IrGe2 (Cmce), 193Ir Mössbauer spectrum by r2SCAN -> Ir quadrupole splitting -0.55 mm/s, principal component of the electric field gradient at the iridium site -3.55 ×10²¹ V/m², electric field gradient asymmetry η at the iridium nucleus 0.09
Zr2IrGa2 (P4/mnc), 193Ir Mössbauer spectrum by r2SCAN -> Ir quadrupole splitting 0.86 mm/s, principal component of the electric field gradient at the iridium site 5.59 ×10²¹ V/m², electric field gradient asymmetry η at the iridium nucleus 0.00